Computed values

r2SCAN+D3(BJ) gives I substituting for Te (next to 3 Ga) in a sheet of In2Ga4Te3S3 (1 in 9) (remark: doubtful) a substitution energy of 0.91 eV.

vdW-DF2 predicts that the (112̄0) surface plane of rhombohedral Be₂Zn₃Se₅ [R3m, rhombohedral] (3.8 Å thick) (remark: doubtful: it includes the strain energy of another functional's geometry) has a surface energy of 0.23 J/m².

GGA-PBEsol gives a neutral V(Fe) center (site 1 of 2) in monoclinic UFe₈Al₄ [C2/m, monoclinic] (26-atom supercell, referenced to the pure elements) (remark: doubtful) a formation energy of 2.02 eV.

HSE06 gives the (101̄0) surface plane of hexagonal Hf₃Zr₃GaSb₂ [P6̄2m, hexagonal] (19.5 Å thick) (remark: doubtful: it includes the strain energy of another functional's geometry) a surface energy of 1.83 J/m².